Task: estimate the HISS result for O_i in a-In-Ga-Zn-O (In:Ga:Zn = 2:1:2) (at a site where it rests at charge 0 as a peroxide ion, with O bonded to Ga at 1.88 Å, In at 2.24 Å, and O bonded to In at 2.19 Å, In at 2.24 Å) (remark: a learned potential made the glass; not checked against measurements, and a related check on crystals missed; a single hole may be bound too weakly; one site in one model; includes a lasting rearrangement of the glass; a lower form of another sort isn't counted).
Answer: transition level below conduction band (0/-1) 0.69 eV, transition level below conduction band (-1/-2) 1.72 eV, transition level above valence band (0/-1) 2.48 eV and transition level above valence band (-1/-2) 1.45 eV

Task: estimate the ωB97M-V/SMD//B3LYP-D4 result for the cleavage of the Si–N bond by aqueous OH⁻ in the SiF₃-N(CH₃)₂ cluster model of SiCN (3 further explicit waters, etchant at 1 mol/L, associative path) (remark: this method missed its lab check).
Answer: Gibbs energy of the reactant complex relative to the separated reactants (25 °C) 35.4 kJ/mol, Gibbs energy of the first transition state relative to the separated reactants (Si-O forms and H transfer, 25 °C) 42.6 kJ/mol, Gibbs energy of the first intermediate relative to the separated reactants (adduct, 25 °C) -54.2 kJ/mol, Gibbs energy of the second transition state relative to the separated reactants (H transfer, 25 °C) -40.1 kJ/mol, Gibbs energy of the second intermediate relative to the separated reactants (adduct, 25 °C) -56.9 kJ/mol and Gibbs energy of the third transition state relative to the separated reactants (2 H transfers, 25 °C) -51.1 kJ/mol

Q: What does HSE06 on r²SCAN geometries give for an O atom (bonded to 4 Zn; 2.70 Å from the defect) at interstitial H (charge -1; as H on metal; nearest metals Zn at 1.8 Å, Zn at 1.8 Å, Zn at 2.6 Å, Zn at 2.8 Å and Zn at 2.8 Å) in amorphous Ga-Zn mixed oxide with a molar Ga-to-Zn ratio of 1:5 (remark: such values missed their lab check; a learned potential made the glass; usually not the lowest form at this charge)?
A: The quadrupole coupling C_Q of ¹⁷O is 2.67 MHz.

Q: What does ωB97M-V/C-PCM//B3LYP-D4 give for the aqueous cleavage of the Si-O bond of SiF-O at a corner of the cube Si8O12, whose other corners bear H (a cluster model of SiO2) by F⁻ (3 further explicit waters, etchant at 1 mol/L, associative path) (remark: this method missed its lab check; the change with temperature is unreliable)?
A: The log10 of the Eyring rate per bond in s⁻¹ (80 °C, 1 mol/L of etchant) is 1.7.

Q: What does DFT-r2SCAN give for CuAl₂ [No. 140] (C16 structure, in tension along [100], other stresses relaxed)?
A: The transverse strain (along [010], at 9.4% tensile strain) is -4.3 %, the transverse strain (along [010], at 10% tensile strain) is -4.6 %, the transverse strain (along [010], at 11.2% tensile strain) is -5.5 %, the transverse strain (along [010], at 11.9% tensile strain) is -6.0 % and the transverse strain (along [010], at 12.5% tensile strain) is -7.1 %.

Task: estimate the r²SCAN molecular dynamics result for one impact of a neutral 25 eV Kr atom on Br-passivated 2×1 Si(100) surface with each dimer atom capped by a single Br (incident along the normal, aimed at a point 0.1 Å from the highest Si atom, on a line that passes 0.77 Å from Br 2.1 Å above the top and 0.10 Å from Si at the top, slab at 0 K, depths below the host's highest atom, negative above it) (remark: one trajectory, not a mean).
Answer: depth of the projectile (at 59.9 fs) -3.00 Å, depth of the projectile (at 90.3 fs) -2.77 Å, depth of the projectile (at 215 fs) -2.98 Å, depth of the projectile (at 340.5 fs) -3.74 Å, depth of the projectile (at 424.5 fs) -4.40 Å and depth of the projectile (at 550.5 fs) -5.82 Å

Q: What does rev-vdW-DF2 give for N2H4 adsorbed on Ru(0001) precovered with 1.3 dmpd per nm² (1.59 nm² cell, dmpd: 2,4-dimethylpentadienyl) (remark: this method missed its lab check on clean surfaces; the clean surface's cell may differ in width)?
A: The change in adsorption energy from the clean surface (positive if weaker) is 0.33 eV.

Q: What does LAK on r²SCAN geometries give for a Ga atom (bonded to 4 O at 1.82 to 1.90 Å) in amorphous In-Ga mixed oxide with a molar In-to-Ga ratio of 1:2 (defect-free, quenched sample 3) (remark: such values missed their lab check; a learned potential made the glass)?
A: The quadrupole coupling C_Q of ⁷¹Ga is 10.9 MHz.

Task: estimate the optB88-vdW on rev-vdW-DF2 geometries result for an ordered monolayer of the thiol C10H5F17S (R-SH → RS* + H*, R = 1H,1H,2H,2H-perfluorodecyl, H* on a surface anion) on unmodified GaN (101̄0) surface (2.43 molecules per nm², 2 per cell) (remark: this kind of calculation missed its lab check; such changes were mostly too negative).
Answer: change in work function on coating (the step in the vacuum level, with no band bending) 0.21 eV

Q: What does DFT-r2SCAN give for S substituted for Co at the Σ3 (112)[11̄0] STGB in cubic fluorite-type CoSi₂ (substituting for Co 1.2 Å from the boundary plane, one solute atom per 1.04 nm²) (remark: not checked against measurements)?
A: The segregation energy from a substitutional site in bulk CoSi2 (negative if bound) is 0.12 eV.

Q: What does HISS give for a pair made of a hydrogen interstitial and titanium incorporated on the silicon sublattice in 4H-SiC [No. 186] (on the quasi-cubic site of Si, net spin 1 μB at charge 0 and 0 μB at charge -1, in a metastable form at charge 0) (remark: one charge is never the lowest (negative U))?
A: The mass-weighted displacement ΔQ between the charge states (0/-1) is 4.48 amu^½ Å and the largest displacement of an atom between the charge states (0/-1) is 1.57 Å.

Task: estimate the ωB97M-V//ωB97X-D3(BJ) result for gas-phase electron-impact dipolar dissociation of WCl₅(C4H8O) to WCl₅⁻ + C4H8O⁺ + e⁻ (thf: tetrahydrofuran) (remark: not checked against measurements).
Answer: thermochemical threshold energy at 0 K 6.74 eV

Task: estimate the DFT-HSE06 result for a pair made of scandium incorporated on the aluminum sublattice and germanium incorporated on the aluminum sublattice in wurtzite AlN (charge 0, spin 1/2, about C1 symmetry, nucleus: N with 3 Al at 1.88 to 1.92 Å and 1 Ge at 1.93 Å, 1.93 Å from the atom with the most spin) (remark: this charge is never the stable one).
Answer: isotropic ¹⁴N hyperfine coupling a 51.8 MHz, axial ¹⁴N hyperfine coupling b (A∥ = a + 2b) 4.61 MHz, quadrupole coupling eQVzz/h of ¹⁴N 1.71 MHz, field-gradient asymmetry η 0.18, net spin on the atom (in its Voronoi cell) 0.105 electrons and net s spin on the atom (in its PAW sphere) 0.017 electrons

Task: estimate the PBEsol ΔSCF on r²SCAN geometries result for a pair made of nitrogen incorporated on the oxygen sublattice and molybdenum incorporated on the indium sublattice in bixbyite In₂O₃ (charge +2, on the In site with 6 O at 2.13 to 2.23 Å, atom: Mo with 1 N at 1.75 Å and 5 O at 1.90 to 2.35 Å, part of the defect) (remark: such values missed their lab check, which had only other elements; less sure, as charge may have moved towards the hole).
Answer: core-level Mo 3d binding-energy shift (relative to Mo on In's site at charge +3) -1.12 eV

Task: estimate the optB86b-vdW on r²SCAN geometries result for Mn migration by the vacancy mechanism in ZrC [Fm-3m] (on Zr's site, paired with a vacancy of Zr) (remark: not checked against measurements).
Answer: solute-vacancy binding energy (positive if they attract) 1.10 eV

Q: What does rev-vdW-DF2 give for H/Pd(111) (the most weakly bound atom of an adsorbed layer of 10.1 H atoms/nm² (6 per cell), with the others left on the surface, most stable site)?
A: The vibrational frequency of H in the fixed host (lowest of three modes) is 849 cm⁻¹, the vibrational frequency of H in the fixed host (middle of three modes) is 857 cm⁻¹ and the vibrational frequency of H in the fixed host (highest of three modes) is 1014 cm⁻¹.